* TlNO2 (space group P3121), -1.2% biaxial strain in the (0001) plane: PBEsol volume 15.7 Å³ per atom
* CuAgIn5 (space group #107): HSE06 volume 22.3 Å³ per atom
* Cs2CuBrCl6 (space group I4/mmm): HSE06 volume 32.5 Å³ per atom
* Au3AlSbBi (space group #11): PBEsol volume 21.5 Å³ per atom